DFT results

According to r²SCAN, Au2 Cu2 Ti1 [C2/m] has a resistivity times mean free path along worst axis of 26.0 ×10⁻¹⁶ Ω m².
Experiment gives Am (Fm-3m) a band gap of 0 eV (fcc, a metal, no gap). According to r²SCAN, Am [Fm-3m] has a calculated band gap with spin-orbit coupling of 0.00 eV.